We ran LDA on orthorhombic Mo1 S9 W2 [Cmmm] (at 4 gigapascals) and found that its density of states N(E) averaged over approximately EF ± 0.4 eV is 0.598 states/eV per atom.